Computed values

| crystal | space group | system | functional | remark | result |
|---|---|---|---|---|---|
| MgCo2 | Fd-3m, No. 227 | parallel spins | PBEsol | doubtful | density of states N(E) averaged over approximately E_F ± 0.2 eV 1.248 states/eV per atom |
| BaMoF6 | R-3, No. 148 | +2.25% shear, axes [11-20] and [0001] | r2SCAN | doubtful: the average over energy may be far from the value at the Fermi level itself, and can even change the other way | density of states N(E) averaged over approximately E_F ± 0.2 eV 0.997 states/eV per atom |
| Ag2CuAl2 | I4/mmm | on the lattice of Ag2CuIn2 | HISS | - | density of states N(E) averaged over approximately E_F ± 0.2 eV 0.288 states/eV per atom |
| BaPt2P | I41/amd, No. 141 | +1.5% isotropic strain within the (110) plane | LDA | - | density of states N(E) averaged over approximately E_F ± 0.2 eV 0.327 states/eV per atom; energy relative to the unstrained structure 4.408 meV per atom; mean in-plane stress σ_∥ (positive = tensile) 1.885 GPa |
| V2Pt3 | I4/mmm, No. 139 | - | BEEF-vdW | - | density of states N(E) averaged over approximately E_F ± 0.2 eV 0.751 states/eV per atom |
| BaMgCu | P4/nmm, No. 129 | -1% isotropic strain within the (001) plane | LDA | - | density of states N(E) averaged over approximately E_F ± 0.2 eV 0.718 states/eV per atom |
| CrRh | Pm-3m, No. 221 | - | r2SCAN | - | density of states N(E) averaged over approximately E_F ± 0.2 eV 1.023 states/eV per atom; mean carrier speed at the Fermi energy 3.830 10⁵ m/s; spin polarisation in the vicinity of the Fermi level 73.95 %; arithmetic mean of the Voigt and Reuss shear moduli 52.91 GPa; aggregate Young's modulus Y (VRH) 145.6 GPa; largest local spin magnetic moment μ_spin 2.980 μB |
| IrO2 | P42/mnm, No. 136 | +2.25% shear, axes [110] and [001] | r2SCAN+rVV10 | - | density of states N(E) averaged over approximately E_F ± 0.2 eV 0.465 states/eV per atom; energy relative to the unstrained structure 1.924 meV per atom; σ_shear 2.598 GPa |
| U2PdC2 | I4/mmm, No. 139 | - | r2SCAN | - | density of states N(E) averaged over approximately E_F ± 0.2 eV 0.974 states/eV per atom; spin polarisation in the vicinity of the Fermi level 60.49 %; largest local spin magnetic moment μ_spin 1.370 μB |
| Fe3Co4Mn3 | P3m1, No. 156 | in the Fe3Co4Pd3 lattice | r2SCAN | - | density of states N(E) averaged over approximately E_F ± 0.2 eV 0.902 states/eV per atom; spin polarisation in the vicinity of the Fermi level -66.98 %; largest local spin magnetic moment μ_spin 3.708 μB |
| CoSi2 | P6/mmm, No. 191 | - | OFR2 | - | density of states N(E) averaged over approximately E_F ± 0.2 eV 0.937 states/eV per atom; mean carrier speed at the Fermi energy 3.741 10⁵ m/s; total energy with respect to the I4/mcm structure 707.3 meV per atom |
| La2LuNiAl3Ge2 | Amm2, No. 38 | under uniaxial strain of +3% in the [010] direction | PBEsol | - | density of states N(E) averaged over approximately E_F ± 0.2 eV 0.489 states/eV per atom; energy relative to the unstrained structure 2.806 meV per atom; uniaxial stress σ (positive in tension) 1.446 GPa |
| YFeB | P4/nmm, No. 129 | - | LDA | - | density of states N(E) averaged over approximately E_F ± 0.2 eV 1.104 states/eV per atom; largest local spin magnetic moment μ_spin 0.000 μB |
| BaSr2CdSb2O | I4mm, No. 107 | - | PBEsol | - | density of states N(E) averaged over approximately E_F ± 0.2 eV 0.232 states/eV per atom |
| W2Si3C5 | Imm2, No. 44 | under uniaxial strain of +1.5% in the [010] direction | r2SCAN | - | density of states N(E) averaged over approximately E_F ± 0.2 eV 0.359 states/eV per atom; energy relative to the unstrained structure 2.263 meV per atom; uniaxial stress σ (positive in tension) 4.116 GPa |
| PdPtSi | P4/nmm, No. 129 | - | SCAN | - | density of states N(E) averaged over approximately E_F ± 0.2 eV 0.271 states/eV per atom |